Computed values

SiSn (Cm), boron at the silicon position (site 5 of 5), 1 out of 15 by PET-OMAD-S (machine-learned potential) -> substitution energy 0.87 eV
Al5As3GaP3 (P3m1), zinc at the aluminum position (site 3 of 5), 1 out of 20 by r²SCAN+rVV10 -> substitution energy 1.43 eV
GaP (R3m), zinc at the gallium position, +1.6% biaxial strain in the (111) plane, 1/16 doping by PBE -> substitution energy 0.85 eV
Cd2Te3Zn (Cm), indium at the zinc position, 1 out of 5 by PBEsol -> substitution energy 0.97 eV
rock-salt CTi, bismuth at the titanium position, 1 out of 16 by PBE (remark: doubtful: it includes the strain energy of another functional's geometry) -> substitution energy 9.14 eV
CMoN2Ti2 (P-6m2), phosphorus at the nitrogen position, 1 out of 8 by LDA (remark: doubtful: it includes the strain energy of another functional's geometry) -> substitution energy 3.05 eV
CGeSiSn (R3m), phosphorus at the carbon position, 1 out of 7 by PET-OMAD-S (machine-learned potential) -> substitution energy -1.21 eV
TaMoSe3Te (P3m1), Sb substituting for Te, 1 in 4 by MACE-MPA-0 (machine-learned potential) (remark: doubtful: it includes the strain energy of another functional's geometry) -> substitution energy 0.60 eV